Calculated properties

Calculations on an In atom (bonded to 4 O at 2.06 to 2.09 Å) in reduced-density amorphous InGaZnO4 (ρ = 4.75 g cm⁻³) (defect-free, quenched sample 8) with r²SCAN (remark: such values missed their lab check, which had only other elements; a learned potential made the glass) yield a ¹¹⁵In C_Q of 314 MHz and an asymmetry parameter η of the electric field gradient tensor of 0.44.
Calculations on an In atom (bonded to 6 O; 3.63 Å from the defect) at interstitial H (charge +1; as a hydroxyl; nearest metals Ga at 2.4 Å, In at 2.4 Å, Ga at 2.6 Å, Ga at 2.6 Å and In at 2.8 Å) in amorphous In-Ga mixed oxide with a molar In-to-Ga ratio of 2:1 with LAK on r²SCAN geometries (remark: such values missed their lab check, which had only other elements; a learned potential made the glass; includes a lasting rearrangement of the glass) yield a ¹¹⁵In C_Q of 191 MHz.
With HSE06 on r²SCAN geometries, we obtain for an In atom (bonded to 6 O at 2.11 to 2.33 Å) in a-In–Ga–Zn–O with cation ratio In:Ga:Zn = 3:1:2 (defect-free, quenched sample 7) (remark: such values missed their lab check, which had only other elements; a learned potential made the glass) a ¹¹⁵In C_Q of -70 MHz.
With HSE06 on r²SCAN geometries, we obtain for an In atom (with a share of the trapped electrons; neighbours O at 2.13, 2.23, 2.26, 2.26 and 2.31 Å; nearest metal In at 2.75 Å; 2.09 Å from the defect) at an O vacancy holding one H (charge -1; as H on metal; the missing O was bonded to 3 In; nearest metals In at 1.4 Å, In at 2.1 Å, In at 2.3 Å, Zn at 2.9 Å and Zn at 3.3 Å) in amorphous In-Ga-Zn oxide (In:Ga:Zn = 4:2:3) (remark: such values missed their lab check, which had only other elements; a learned potential made the glass; it may ionize in a larger cell; metals trap two of the electrons, and in HSE06 such forms are almost never as stable as charge +1) a ¹¹⁵In C_Q of 193 MHz and an asymmetry parameter η of the electric field gradient tensor of 0.35.
Calculations on an In atom (bonded to 6 O at 2.09 to 2.41 Å) in amorphous In2O3 (defect-free, quenched sample 4) with r²SCAN with semicore states (remark: such values missed their lab check, which had only other elements; a learned potential made the glass) yield a ¹¹⁵In C_Q of -336 MHz.